{"compound": "W2S3Se", "space_group": "P2/m", "system": "sheet, 4 layers", "method": "rev-vdW-DF2", "IP [eV]": 5.03}
{"compound": "NaPF6", "space_group": "Fm-3m", "system": "(001) face, 11.7 Å film", "method": "DFT-PBEsol", "IP [eV]": 9.35}
{"compound": "SrCdSbF", "space_group": "P4/nmm", "system": "(100) face, 6.6 Å film", "method": "PBE+D3(BJ)", "IP [eV]": 3.09}
{"compound": "monoclinic HfO2", "system": "(001) face, 5.2 Å film", "method": "HSE06@PBE", "IP [eV]": 8.39}